Simulation summary

According to SevenNet-l3i5 (machine-learned potential), delafossite PtCoO2 has an atomic volume of 10.6 Å3/atom.

According to revTPSS, Pt2Ag (space group #164) has a D(E) averaged from about 0.4 eV below to about 0.4 eV above E_F of 0.966 states/eV per atom.

At the r²SCAN level, MgAlY6C2 (space group #123) (superlattice period 2 + 2) shows an atomic volume of 24.1 Å3/atom.

According to PBEsol, MnCu4ZnAl2 (space group #123) has a lattice constant a of 3.927 Å, a unit-cell parameter c of 6.506 Å, a density of 7.092 g/cm3, a mean nearest-neighbor separation of 2.545 Å and a mean interatomic distance between copper and its 12 nearest neighbouring atoms of 2.625 Å.

According to r²SCAN, KNaNb2O6 (space group P4/mmm) (1 + 1 superlattice) has an atomic volume of 12.5 Å3/atom.

At the r2SCAN+SOC level, Ti2Si (space group #140) shows a D(E) averaged from about 0.4 eV below to about 0.4 eV above E_F of 0.561 states/eV per atom.

At the r2SCAN+rVV10 level, Ta2Rh2Cu2Ni3Pt3 (space group R3m) (1 + 1 superlattice) (remark: doubtful: it includes the strain energy of another functional's geometry) shows an enthalpy of formation of -0.16 eV atom⁻¹.

At the HISS level, a sheet of CrSCl (two layers, turned 180°, Cl over Cl) shows a calculated bandgap of 2.82 eV.

According to r²SCAN, NbNiPd (space group Pmmn) (2 + 2 superlattice) has an atomic volume of 14.3 Å3/atom.

At the r2SCAN+rVV10 level, a two-dimensional crystal of Te2As2S shows a CBM depth below vacuum of 3.89 eV.

At the HSE06 level, Sn2Ge2SeSTe2 (space group #6) shows a calculated bandgap of 0.82 eV.

At the r²SCAN level, Ni3Cd (space group #194) shows a density of 9.481 g/cm3, a mean nearest-neighbor separation of 2.501 Å, a lattice constant a of 5.276 Å, a unit-cell parameter c of 4.192 Å and a mean interatomic distance between nickel and its 12 nearest neighbouring atoms of 2.605 Å.

At the r²SCAN level, W6SnPb (space group Pm-3) (1 + 1 superlattice) shows an enthalpy of formation of 0.62 eV atom⁻¹.

According to PET-OMat-S (machine-learned potential), Heusler MnFe2Si has an enthalpy of formation of -0.36 eV atom⁻¹.

At the MACE-MPA-0 (machine-learned potential) level, TlRbLi2Se2 (space group P4mm) shows an enthalpy of formation of -1.01 eV atom⁻¹.

According to r²SCAN, Cu2PdAuSn2 (space group #129) (superlattice period 2 + 2) has an enthalpy of formation of -0.14 eV atom⁻¹.

At the TPSS level, α-molybdenum diboride shows a D(E) averaged from about 0.4 eV below to about 0.4 eV above E_F of 0.493 states/eV per atom.

At the SevenNet-0 (machine-learned potential) level, CrRh5 (space group #123) shows an atomic volume of 14.0 Å3/atom.

At the vdW-DF3-opt1 level, TaNbGaC (space group #7) (superlattice period 2 + 2) shows a D(E) averaged from about 0.4 eV below to about 0.4 eV above E_F of 0.345 states/eV per atom.

At the HSE06 level, Cr2Co (space group #227) shows an enthalpy of formation of 1.30 eV atom⁻¹.

At the LDA level, MgCdTe2 (space group P-6m2) (4 + 4 superlattice) shows an atomic volume of 25.7 Å3/atom.

At the PBEsol level, Ru2NiPt8Au (space group #25) (superlattice period 1 + 1) shows a net magnetization of 0.14 Bohr magnetons per atom.

According to PBE0-1/3, VSnO4 (space group Cmmm) (1 + 1 superlattice) has a net magnetization of 0.17 Bohr magnetons per atom.

At the PET-OMAD-S (machine-learned potential) level, Ta2NbW3 (space group R-3m) shows a Voigt–Reuss–Hill shear modulus of 85.01 GPa, a polycrystalline Young's modulus (Hill) of 227.7 GPa, a C11 of 368.9 GPa, a C12 of 187.4 GPa, a C13 of 168.6 GPa and a C33 of 344.2 GPa.